DFT results

At the r2SCAN+U level, Al2Ni7O10 (P-1) shows a magnetic moment of 0.32 μB per atom.